DFT results

Formula & Symmetry & Functional & Result \\
\hline
triclinic Te$_{2}$O$_{2}$I$_{7}$F & P1 & DD-r2SCANH & computed E$_{gap}$ 2.21 eV \\
Cd4Hg2STe5 & P3m1 & HSE & computed minimum direct band gap 0.386 eV; directionally averaged hole effective mass (harmonic mean) 0.141 m₀ \\